r2SCAN+rVV10 run on polydymite (trinickel tetrasulfide) finished: net spin moment = 0.04 μB per atom